Computed values

[LDA] VCo5 in Cmmm, (100) surface, 8.7 Å film (remark: doubtful: it includes the strain energy of another functional's geometry): surface energy per unit area = 3.41 J m-2
[r2SCAN+D3(BJ)-ATM] Cs4RuO4 in I4/m, (001) surface, 8.8 Å film (remark: not the ground state): surface energy per unit area = 0.33 J m-2
[GGA-PBEsol] KVSe2(11-20) surface in P6_3/mmc, film 3.5 angstroms in thickness (remark: doubtful: the cells may differ in a second way, such as a distortion that only some of them made, so their differences needn't come from the stated change): surface energy per unit area = 0.49 J m-2
[HSE] Sc8Te in P-62m, (10-10) surface, 7.2 Å film (remark: doubtful: it includes the strain energy of another functional's geometry): surface energy per unit area = 1.41 J m-2
[r²SCAN] Y3PS2(11-20) surface in P-3m1, film 3.9 angstroms in thickness: surface energy per unit area = 1.26 J m-2
[optB86b-vdW] CaNiRuGe2 in I-4m2, (100) surface, 6.0 Å film (remark: doubtful: it includes the strain energy of another functional's geometry): surface energy per unit area = 1.64 J m-2
[r2SCAN+SOC] Y2Pd2In(100) surface in P4/mbm, film 11.5 angstroms in thickness: surface energy per unit area = 1.40 J m-2
[r²SCAN] CsRh2As2(101) surface in I4/mmm, film 11.5 angstroms in thickness: surface energy per unit area = 0.83 J m-2
[PET-OMat-S (machine-learned potential)] Ni5As(110) surface in C2/m, film 8.1 angstroms in thickness: surface energy per unit area = 1.56 J m-2
[HSE] Mg2Zn2Al(100) surface in P4/mbm, film 13.2 angstroms in thickness (remark: doubtful: it includes the strain energy of another functional's geometry): surface energy per unit area = 0.98 J m-2
[LDA] Ti3Te(111) surface in Pm-3m, film 11.8 angstroms in thickness (remark: doubtful: it includes the strain energy of another functional's geometry): surface energy per unit area = 1.49 J m-2
[r²SCAN] FeTa2O6 in C2/m, (010) surface, 3.8 Å film: surface energy per unit area = 0.90 J m-2
[HSE] In2GaAs2Sb in I-4m2, (100) surface, 6.4 Å film (remark: doubtful: it includes the strain energy of another functional's geometry): surface energy per unit area = 0.52 J m-2
[TM] KInS(001) surface in Cmcm, film 6.0 angstroms in thickness (remark: doubtful: it includes the strain energy of another functional's geometry): surface energy per unit area = 0.28 J m-2
[r²SCAN] Sc2Ag3Ga2(100) surface in Cmmm, film 10.3 angstroms in thickness: surface energy per unit area = 1.18 J m-2
[r2SCAN+D4] BaZnCl4(001) surface in Pbcn, film 6.8 angstroms in thickness: surface energy per unit area = 0.25 J m-2
[r²SCAN] Pt3AuZn2(110) surface in P4/mmm, film 4.0 angstroms in thickness: surface energy per unit area = 1.66 J m-2
[GGA-PBEsol] MnFe2Ni3(100) surface in P4/nmm, film 3.5 angstroms in thickness: surface energy per unit area = 2.56 J m-2
[MACE-MPA-0+D3(BJ) (machine-learned potential)] Sr4BiTe2Br in I4/mmm, (100) surface, 13.2 Å film: surface energy per unit area = 0.47 J m-2
[SevenNet-l3i5 (machine-learned potential)] Ta10Nb(001) surface in C2/m, film 21.3 angstroms in thickness: surface energy per unit area = 2.36 J m-2
[PET-OMAD-S (machine-learned potential)] Ta2Nb2CN3(11-20) surface in P-3m1, film 4.6 angstroms in thickness: surface energy per unit area = 2.60 J m-2
[BLYP] Nb2MnPd in P4/mmm, (110) surface, 8.1 Å film (remark: doubtful: it includes the strain energy of another functional's geometry): surface energy per unit area = 1.59 J m-2
[HSE] Ti4CuGaN2(11-20) surface in P-6m2, film 5.9 angstroms in thickness (remark: doubtful: it includes the strain energy of another functional's geometry): surface energy per unit area = 2.15 J m-2
[LDA] Rb2HfF6(11-20) surface in P-3m1, film 6.1 angstroms in thickness (remark: doubtful: it includes the strain energy of another functional's geometry): surface energy per unit area = 0.39 J m-2